Q: What does r²SCAN+rVV10 give for Pb-doped tetragonal (P42/nmc) HfO2 with Pb on 3.12% of cation sites and compensating vacancies on 1.56% of O sites (fully relaxed, single Hf31PbO63 SQS) (remark: the tetragonal cell is distorted, and is tetragonal only on average)?
A: The mean net Bader charge of Pb is 1.40 e, the mean net Bader charge of Hf is 2.73 e and the mean net Bader charge of O is -1.37 e.